DFT (PBEsol) gives a free-standing 2D crystal of Pt<sub>3</sub>PdSe<sub>8</sub> an electron affinity of 4.7 eV.